Task: estimate the DFT-LDA result for tetragonal CuNiTi (I4mm, #107).
Answer: density of states within about 0.4 eV of the Fermi energy 0.503 states/eV per atom

Task: estimate the r²SCAN result for orthorhombic As2Zr (Pnma, #62).
Answer: density of states within about 0.4 eV of the Fermi energy 0.156 states/eV per atom

Task: estimate the DFT-LDA result for a chlorine atom occupying an oxygen lattice site (next to 3 Pt) in trigonal IrO4Pt (P-3m1, #164) (doped with 25% chlorine and biaxially strained by -1.6% in the (0001) plane).
Answer: density of states within about 0.4 eV of the Fermi energy 0.806 states/eV per atom

Q: What does r2SCAN+SOC give for W2GeSi3 (Cmmm)?
A: The density of states within about 0.4 eV of the Fermi energy is 0.126 states/eV per atom.

Q: What does GGA-PBE give for tetragonal Fe6PdPt (P4/mmm, #123)?
A: The density of states within about 0.4 eV of the Fermi energy is 1.093 states/eV per atom, the spin polarization near the Fermi level is -58.70 % and the maximum atom-resolved spin moment is 2.745 μ_B.

Task: estimate the GGA-PBE result for a neutral lead interstitial in cubic Au4BiPb (F-43m, #216) (supercell size: 24 atoms).
Answer: density of states within about 0.4 eV of the Fermi energy 0.304 states/eV per atom

Q: What does LAK give for ZrN (Immm)?
A: The density of states within about 0.4 eV of the Fermi energy is 0.323 states/eV per atom.

Q: What does LAK give for rhombohedral CNTiZr (R3m, #160)?
A: The density of states within about 0.4 eV of the Fermi energy is 0.314 states/eV per atom.